With r2SCAN+rVV10, we obtain for an N atom (in C7H13N2Zr; bonded to 2 H and Zr; donating an H bond to N) of the adsorbed product of the step N-Zr(C5H5)(NMe2)2* + NH3 → N-Zr(C5H5)(NH2)(NMe2)* + HNMe2 (earlier: ZrCp(NMe2)3 binds at N-H and loses NMe2 as HNMe2) on β-Si<sub>3</sub>N<sub>4</sub>(0001) (6.0 NH<sub>2</sub>/nm², 6.0 NH/nm²) (0.67 nm⁻² coverage) (remark: the product may have lower forms) a smallest bond length d(N–H) of 1.01 Å, a d<sub>max</sub>(N–H) of 1.02 Å, an internuclear distance of the nitrogen-zirconium bond of 2.04 Å, a d(H···N) of the donated H-bond of 2.09 Å and a perpendicular height above the outermost heavy atom of the adsorbate-free substrate of 2.2 Å.